[r²SCAN on r²SCAN+rVV10 geometries] a free-standing (101) film of 4 cation layers cut from polar orthorhombic (Pca21) Hf0.5Zr0.5O2, polar axis c, Hf and Zr in alternate planes, with 1 × (OH⁻ added on the positive face and H⁺ added on the negative face) per 37 Å² cell (remark: not checked against measurements): E_surf (mean of both faces, relative to the crystal and free H2O at 0 K) = 1.25 J m-2, ΔE vs. bulk m-phase (P21/c) and free H2O at 0 K = 774.2 meV per cation, parent-crystal ΔE vs. bulk monoclinic (P21/c) = 54.6 meV per cation, energy of reaction of the pristine film with H2O, per charge pair formed on its faces (negative if exothermic) = -2.676 eV
[r²SCAN on r²SCAN+rVV10 geometries] free-standing (011) slab of polar orthorhombic (Pca21) HfO2 with 8 cation layers, polarization axis c, +3% applied biaxial strain, 1 OH⁻ bound to the positively poled surface and as many H⁺ to the negatively poled one per 39 Å² cell (remark: not checked against measurements): E_surf (mean of both faces, relative to the equally strained crystal and free H2O at 0 K) = 1.27 J m-2, energy relative to the bulk monoclinic (P21/c) phase without strain and free H2O at 0 K = 507.5 meV per cation, energy of the bulk counterpart under the same strain above the strain-free bulk P21/c phase = 117.3 meV per cation
[optB88-vdW//rev-vdW-DF2] AlCu (C2/m), (310) slab, outer planes as cut: Cu/Cu/Al/Cu at depths of 0.0/0.3/0.5/0.8 Å, axes: 12.1 × 4.1 × 6.9 Å (remark: not checked against measurements): E_surf (at mid-range chemical potentials) = 1.66 J m-2
[PBEsol on r²SCAN+rVV10 geometries] a free-standing (-101) film of 8 cation layers cut from monoclinic (P21/c) ZrO2, at -3% biaxial strain, bare (remark: not checked against measurements): E_surf (mean of both faces, relative to the equally strained crystal) = 1.33 J m-2, E_rel (ref. bulk m-phase, P21/c, at zero strain) = 390.2 meV per cation, energy of the bulk counterpart under the same strain above the strain-free bulk P21/c phase = 44.6 meV per cation, absolute vacuum-level difference between the two surfaces = 0.00 eV
[RPBE//rev-vdW-DF2] CuAl2 (I4/mcm), (101) surface, outer planes as cut: Cu/Al/Al/Cu at depths of 0.0/0.3/1.5/1.9 Å, axes: 6.0 × 6.0 × 4.9 Å (remark: not checked against measurements): E_surf (at mid-range chemical potentials) = 1.39 J m-2
[LDA on r²SCAN+rVV10 geometries] a free-standing (11-20) film of 5 cation layers cut from α (corundum, R-3c) Ga2O3, indexed on a 5.0 × 5.0 × 13.4 Å cell, bare (remark: not checked against measurements): E_surf (mean of both faces) = 1.76 J m-2, energy relative to the bulk β (C2/m) phase = 418.5 meV per cation, energy of the crystal that it was cut from relative to the bulk β (C2/m) phase = -6.1 meV per cation, absolute vacuum-level difference between the two surfaces = 0.01 eV
[RPBE//rev-vdW-DF2] PtAl2 (platinum dialuminide) (Fm-3m), (100) slab, outer planes as cut: Pt/Al2/Pt/Al2 at depths of 0.0/1.5/3.0/4.4 Å (remark: not checked against measurements): E_surf (at mid-range chemical potentials) = 1.64 J m-2
[one-shot HSE06 on r²SCAN+rVV10 orbitals and geometries] free-standing (100) film of 6 cation layers cut from body-centred tetragonal (P42/mnm) GaN, Miller indices referred to a 5.5 × 5.5 × 3.2 Å cell, 2×1 surface cell, 2 H2O adsorbed per 35 Å² cell on each surface (remark: the same calculation in r2SCAN+rVV10 missed its lab check): E_surf (mean of both faces, relative to the crystal and free H2O at 0 K) = -0.45 J m-2, [E(slab + n H2O) − E(bare slab) − n E(H2O)]/n = -1.792 eV
[RPBE on rescaled PBEsol geometries] NiAl (Pm-3m), (430) surface, unreconstructed, vicinal to (110), lowest-energy edge termination in PBEsol at midway chemical potentials, whose least coordinated atom is Al with 8 neighbours, with 0.5 more Al atoms per period than the crystal and its terraces would have (remark: not checked against measurements): E_surf (chemical potentials midway between the pure elements' limits) = 1.54 J m-2
[r²SCAN on r²SCAN+rVV10 geometries] free-standing (11-20) film of 8 cation layers cut from hexagonal (P-3m1) La2O3, indices based on a 3.9 × 3.9 × 6.1 Å unit cell, bare surfaces (remark: not checked against measurements): E_surf (mean of both faces) = 1.13 J m-2, energy relative to the bulk hexagonal (P-3m1) phase = 363.3 meV per cation, absolute vacuum-level difference between the two surfaces = 0.01 eV
[RPBE on rescaled PBEsol geometries] Al (aluminium) (Fm-3m), (223) slab, unreconstructed (111) vicinal (remark: not checked against measurements): E_surf = 0.84 J m-2; vs lab value: Al (Fm-3m): mean surface energy = 0.98 J/m²
[PBEsol on r²SCAN+rVV10 geometries] freestanding rutile-type TiO2 (P42/mnm) nanosheet with (110) faces and a thickness of 4 cation layers, 2×1 supercell, 2 H2O adsorbed on each surface per 38 Å² cell (remark: the same calculation in r2SCAN+rVV10 missed its lab check): E_surf (mean of both faces, relative to the crystal and free H2O at 0 K) = -0.29 J m-2, [E(slab + n H2O) − E(bare slab) − n E(H2O)]/n = -0.976 eV